1. CuNiZnZr in F-43m: PET-OMat-S (machine-learned potential) Voigt–Reuss–Hill shear modulus 26.24 GPa, Hill-averaged Young's modulus 73.86 GPa, elastic constant C11 156.3 GPa, elastic constant C12 121.7 GPa, elastic constant C44 34.66 GPa, Poisson's ratio from the Hill-averaged bulk and shear moduli 0.408
2. MoSi2Ti3 in Fmm2: PBEsol+DMFT largest persistent d-electron local moment in the paramagnet 0.132 Bohr magnetons, max. instantaneous d moment 1.766 Bohr magnetons, effective mass enhancement 1.160
3. AuNiO2 in R-3m: HISS (remark: doubtful: the cell isn't fully relaxed) DOS within ~0.4 eV of EF 0.232 states/eV per atom, spin polarization P close to the Fermi level 50.97 %, largest local spin magnetic moment μ_spin 1.461 Bohr magnetons
4. O2Te in Fdd2, -1% uniaxial strain parallel to [010]: HSE06 longest O bond length in the first coordination shell 2.106 Å, ⟨ε⊥⟩ 0.412 %